Calculated properties

SiMoN2F4 [Amm2, orthorhombic], same cell size and shape as GeMoN2F4
functional: GLLB-SC
remark: doubtful
hole mass (harmonic mean over directions): 2.399 m_e